| compound | symmetry | system | method | remark | highest-frequency Γ mode without LO–TO splitting [cm-1] |
|---|---|---|---|---|---|
| B3AlP4 | Amm2 | - | r2SCAN meta-GGA | without LO-TO splitting | 747 |
| MnAu8Cu2 | C2/m | - | PET-OMat-S (machine-learned potential) | without LO-TO splitting | 174 |
| Mg4CdSnS6 | P2/m | - | DFT (PBEsol) | without LO-TO splitting | 354 |
| Li2PdBr6 | R-3 | - | PET-OMat-S+D3(BJ) (machine-learned potential) | without LO-TO splitting | 281 |
| C7H8N4O | P21 | - | rVV10 | without LO-TO splitting | 3181 |
| C22H14N2 | P21/c | 3 GPa | HSE06+D3(BJ) | without LO-TO splitting | 3599 |
| PbHg4S5 | I-4m2 | - | PET-OMat-S (machine-learned potential) | without LO-TO splitting | 247 |
| K4F3Br | Pmmm | - | vdW-DF-cx | without LO-TO splitting | 240 |
| Hf5Au | C2/m | - | PET-MAD-S 1.6 (machine-learned potential) | without LO-TO splitting | 143 |
| Ca2NCl | R-3m | - | r2SCAN meta-GGA | without LO-TO splitting | 439 |
| NiCo2Sn2 | Pmma | - | MACE-MPA-0 (machine-learned potential) | without LO-TO splitting | 256 |
| Ir2CuAl4 | R-3m | - | PET-OMAD-S (machine-learned potential) | without LO-TO splitting | 359 |
| C10H4Br2N4S4 | P21/c | - | rVV10 | without LO-TO splitting | 3140 |
| Mg7Se5Te2 | R3m | - | MACE-MPA-0 (machine-learned potential) | without LO-TO splitting | 302 |
| AgAl2Se4 | P-42m | - | MACE-MPA-0 (machine-learned potential) | without LO-TO splitting | 339 |
| Ta7Cu6 | R-3m | - | PET-MAD-S 1.6 (machine-learned potential) | without LO-TO splitting | 298 |